With HSE06, we obtain for a slab model of the (001) surface of WMoIrAg (~10 Å thick, indexed on the ordered crystal's axes, outermost Mo replaced by Nb) a N(E) within ~0.2 eV of EF of 0.484 states/eV per atom.

With HSE06, we obtain for the In_Si defect in LuAuSi in P6̄m2, no. 187 (1 in every 8 substituted) a N(E) within ~0.4 eV of EF of 0.140 states/eV per atom.